Calculated properties

| Crystal | Symmetry | Theory | Result |
|---|---|---|---|
| Gd₅Zn₂Sn | I4/mcm | PBE+U | largest spin moment on one atom 7.080 μB |
| Ta₃Ag | P2/m | DFT-PBEsol | energy of formation 0.22 eV per atom |